{"formula": "BaMg3", "sg": "Fm-3m", "case": "(110) surface, 16.5 Å film", "xc": "LDA", "N(E) within ~0.2 eV of EF [states/eV per atom]": 0.811}
{"formula": "IrNi", "sg": "R3̄m, rhombohedral", "case": "(101̄0) face, thickness t = 3.8 Å", "xc": "PBEsol", "N(E) within ~0.2 eV of EF [states/eV per atom]": 1.998, "spin polarization around the Fermi energy [%]": -27.62, "maximum spin magnetic moment on a single atom [μ_B]": 0.562}
{"formula": "Ti₂Sn", "sg": "P6₃/mmc, hexagonal", "case": "(101̄0) face, thickness t = 16.3 Å", "xc": "r2SCAN", "N(E) within ~0.2 eV of EF [states/eV per atom]": 0.820}
{"formula": "Pt₂Cu₃Al₂", "sg": "R3m, rhombohedral", "case": "(112̄0) face, thickness t = 6.9 Å", "xc": "BEEF-vdW", "N(E) within ~0.2 eV of EF [states/eV per atom]": 0.507}
{"formula": "Au4Cu2Zn3", "sg": "C2/m", "xc": "BEEF-vdW", "N(E) within ~0.2 eV of EF [states/eV per atom]": 0.276}
{"formula": "La2Rh2Ga", "sg": "Cmce", "case": "(110) surface, 7.6 Å film", "xc": "r2SCAN+SOC", "N(E) within ~0.2 eV of EF [states/eV per atom]": 0.794}
{"formula": "VIrCuGa", "sg": "F4̄3m, cubic", "xc": "BEEF-vdW", "N(E) within ~0.2 eV of EF [states/eV per atom]": 0.360, "average Fermi velocity [10⁵ m/s]": 1.590}
{"formula": "Nb₂In₅", "sg": "P4/mbm, tetragonal", "case": "(100) face, thickness t = 5.0 Å", "xc": "r2SCAN", "N(E) within ~0.2 eV of EF [states/eV per atom]": 0.727}
{"formula": "MgLa₂Cu₂", "sg": "P4/mbm, tetragonal", "case": "(101) face, thickness t = 7.0 Å", "xc": "PBEsol", "N(E) within ~0.2 eV of EF [states/eV per atom]": 1.077}
{"formula": "YCuSi", "sg": "P-6m2", "case": "(11-20) surface, 16.3 Å film", "xc": "HSE06", "N(E) within ~0.2 eV of EF [states/eV per atom]": 0.423}
{"formula": "NbRh₃", "sg": "Pm3̄m, cubic", "xc": "vdW-DF3-opt1", "N(E) within ~0.2 eV of EF [states/eV per atom]": 0.574, "average Fermi velocity [10⁵ m/s]": 5.208}
{"formula": "Ta₄Nb₂C₅", "sg": "C2/m, monoclinic", "case": "(110) face, thickness t = 9.0 Å", "xc": "PBEsol", "N(E) within ~0.2 eV of EF [states/eV per atom]": 0.500}
{"formula": "Sr₂MgAu", "sg": "P4/mmm, tetragonal", "case": "(110) face, thickness t = 10.8 Å", "xc": "LDA", "N(E) within ~0.2 eV of EF [states/eV per atom]": 0.755}
{"formula": "Ag₂Al", "sg": "C2/m, monoclinic", "case": "(100) face, thickness t = 19.8 Å", "xc": "r2SCAN", "N(E) within ~0.2 eV of EF [states/eV per atom]": 0.265}
{"formula": "LaAu₂Ag₂", "sg": "I4/mmm, tetragonal", "case": "(100) face, thickness t = 8.0 Å", "xc": "LDA", "remark": "doubtful", "N(E) within ~0.2 eV of EF [states/eV per atom]": 0.475}
{"formula": "Zr₃RhPd₂Al₃", "sg": "P6̄2m, hexagonal", "xc": "r2SCAN+rVV10", "N(E) within ~0.2 eV of EF [states/eV per atom]": 0.573}
{"formula": "EuZn2Sn2", "sg": "P4/nmm", "case": "(100) surface, 6.8 Å film", "xc": "HISS", "remark": "doubtful", "N(E) within ~0.2 eV of EF [states/eV per atom]": 0.306}
{"formula": "Ni₂Cu", "sg": "C2/c, monoclinic", "case": "(001) face, thickness t = 10.1 Å", "xc": "r2SCAN+rVV10", "N(E) within ~0.2 eV of EF [states/eV per atom]": 1.129, "spin polarization around the Fermi energy [%]": -74.78, "maximum spin magnetic moment on a single atom [μ_B]": 0.824}
{"formula": "Ti6BP2", "sg": "P-62m", "case": "(10-10) surface, 11.3 Å film", "xc": "HSE06", "N(E) within ~0.2 eV of EF [states/eV per atom]": 0.541}
{"formula": "Pd₅Ag", "sg": "P4/mmm, tetragonal", "xc": "optB88-vdW", "N(E) within ~0.2 eV of EF [states/eV per atom]": 1.694}
{"formula": "La3Pt4Ge2", "sg": "C2/m", "case": "(010) surface, 4.3 Å film", "xc": "vdW-DF-cx", "N(E) within ~0.2 eV of EF [states/eV per atom]": 0.672}
{"formula": "SrCaZn₂Si₂", "sg": "P3̄m1, trigonal", "xc": "HISS", "N(E) within ~0.2 eV of EF [states/eV per atom]": 0.091}
{"formula": "CrRu₃", "sg": "P6₃/mmc, hexagonal", "xc": "r2SCAN", "N(E) within ~0.2 eV of EF [states/eV per atom]": 1.028}
{"formula": "In₆Sn", "sg": "R3̄, rhombohedral", "case": "(101̄0) face, thickness t = 8.1 Å", "xc": "HSE06", "remark": "doubtful", "N(E) within ~0.2 eV of EF [states/eV per atom]": 0.320}